Simulation summary

CdRhF6 (R-3, no. 148); HSE; calculated energy separation between the highest filled and lowest empty states: 2.202 eV; maximum local spin moment: 0.694 Bohr magnetons
Zr4NiBi2 (I4/mcm, no. 140), (101) surface, 6.9 Å thin film; HSE; calculated bandgap: 0.00 eV
Ga6AlAs7 (Imm2, no. 44), sulfur atom occupying an arsenic lattice site (site 2 of 4), substitution level 1/14; GGA-PBEsol; calculated largest eigenvalue gap in the neighborhood of the Fermi level: 0.365 eV; calculated energy separation between the highest filled and lowest empty states: 0.000 eV
CsClF2 (Pnnm), (001) surface, 9.7 Å film; HSE; ionization potential: 7.55 eV
Ca2RhIr3Sn4 (C222, no. 21), arsenic atom occupying a tin lattice site (site 2 of 3), substitution level 1/12; r²SCAN; substitution energy: -0.10 eV
GeO2 (C2/m, no. 12); SevenNet-0 (machine-learned potential); isotropic shear modulus μ (Hill approximation): 79.00 GPa; VRH-averaged elastic modulus E: 204.2 GPa; isotropic Poisson ratio (VRH): 0.292; v_L (polycrystal): 6.913 km s⁻¹; aggregate shear-wave velocity V_S: 3.744 km s⁻¹; Debye temperature (elastic): 572.1 K; vs experimental value: GeO2 (amorphous): Poisson's ratio 0.192, longitudinal speed of sound 3510 m/s, transverse speed of sound 2.21 km/s (290 K); GeO2 (amorphous, glass): Young's modulus 43.3 GPa; GeO2 (amorphous, vitreous): shear modulus 18.1 GPa (298 K); GeO2 (rutile, P42/mnm): Debye temperature 773.3 K (293 K, from elastic constants, Hill average of single-crystal elastic constants, ultrasonic pulse)
D03 Fe3Al, neutral interstitial oxygen, 32 atoms/cell; r2SCAN+rVV10; density of states N(E) averaged over approximately E_F ± 0.4 eV: 0.680 states/eV per atom; near-E_F spin polarization: -51.92 %; net μ_spin per cell: 58.84 Bohr magnetons; maximum local spin moment: 2.672 Bohr magnetons
V5Cr6MoGe4 (C2, no. 5); GGA-PBEsol; V/N: 12.4 A^3/atom
Sb2OS2 (Cmc2_1, no. 36), (110) surface, 7.4 Å thin film; GGA-PBEsol; EA: 3.75 eV
InNbO4 (C2/m, no. 12); r2SCAN+rVV10; calculated bandgap: 4.07 eV
Sc4Zr5 (I4/mmm), (110) surface, 20.2 Å film; HISS; calculated bandgap: 0.00 eV
SrSeO3 (P2_1/m, no. 11), (100) surface, 4.2 Å thin film; r²SCAN; specific surface energy: 0.70 J m⁻²